First-principles data

compound; system; theory; remark; E − E_Pca2_1 [meV per formula unit]
antipolar orthorhombic (Pbca) ZrO2 with Zn on 3.12% of the cation sites and W on 3.12% of the cation sites; stress-free, one quasi-random Zr30ZnWO64 cell; HSE06 on r2SCAN+rVV10 geometries; not checked against measurements; -5.3